DFT (r2SCAN) run on MgSr₂PoO₆ (C2/m), neutral Sr vacancy, 30-atom supercell finished: mean radial shift ⟨Δr⟩ of the defect's first neighbours (negative if inward) = 0.226 Å, max. displacement of host atoms = 0.255 Å
DFT-PBEsol run on Zn₆Pt₃Ba₂ (P31m), neutral Zn vacancy (8-fold site), 33-atom supercell finished: mean density of states in a window of roughly ±0.4 eV centred on EF = 0.380 states/eV per atom